First-principles data

Si(110) with a monolayer of H (one on each outermost Si atom), etch step (*Si)(*SiH)2SiH + H2O(g) → (*Si)(*SiH)SiH(OH) + *SiH2 (H2O breaking the Si-Si chain bond), 1.25 nm² cell; HSE06-D3(BJ)//r²SCAN+rVV10 with a ωB97M-V cluster correction (remark: not checked against measurements); reactant adsorption energy (negative if bound): -0.13 eV; ΔE_rxn from isolated reactants to product: 0.12 eV
amorphous SiO2 with 4.1 OH per nm², etch step (*O)3Si(OH) + H2O(g) → (*O)2Si(OH)2 + *OH (H2O breaking the Si-O back bond), at a site where one Si atom starts bonded to O at 1.60, O at 1.63, O at 1.64, O at 1.64 Å, 1.45 nm² cell; r²SCAN+rVV10 (remark: not checked against measurements; one patch of a glass that a learned potential made; one site of one small amorphous model; the surface is metastable, as it has a lower form); adsorption energy before reaction (negative if bound): -0.66 eV; reaction energy referenced to the separated reactants: -0.93 eV; E_rxn at the lowest-energy site found, separated reactants → product: -1.20 eV
otherwise H-covered Si(001)-2×1, reaction SnH4(g) → SnH3* + H* (dissociative adsorption; SnH3 goes to the Ge atom and H to the Si atom) at the two atoms of one dimer (bare Si and bare Ge), 2.36 nm² cell; r²SCAN+rVV10 (remark: not checked against measurements); adsorption energy before reaction (negative if bound): -0.65 eV; energy of reaction, from isolated reactants to product: -2.50 eV
surface-fluorinated monoclinic HfO₂(1̄11) (F coverage: 18.3 atoms/nm²), ligand transfer F* + Hacac → acac* + HF, which hands acac to a top Hf atom (originally bonded to 5 F and 3 O), 1.31 nm² cell; RPBE//r²SCAN+rVV10 (remark: not checked against measurements; the starting site has a lower form; the surface is metastable, as it has a lower form); adsorption energy before reaction (negative if bound): 0.11 eV; ΔE_r from isolated reactants to desorbed products: 0.92 eV